{"formula": "YRbO2", "sg": "R-3m", "xc": "r2SCAN meta-GGA", "effective mass of electrons in the (001) plane [mₑ]": 0.58, "electron effective mass along the c axis [mₑ]": 0.65}
{"formula": "Hf2CrTl2S6", "sg": "C2/m", "xc": "r2SCAN meta-GGA", "electron effective mass me* along the b direction [mₑ]": 0.53, "electron effective mass me* along the a direction [mₑ]": 2.2, "effective mass of electrons along the ab-plane normal [mₑ]": 3.5}